First-principles data

We ran DFT-PBEsol on TiSSe (Cc) and found that its total-energy difference E − E(ordered I212121) is -0.690 meV atom⁻¹.